First-principles data

| Compound | Symmetry | Theory | r2SCAN electronic dielectric constant |
|---|---|---|---|
| LuSmO<sub>2</sub>I<sub>2</sub> | P4mm, no. 99 | r²SCAN | 4.35 |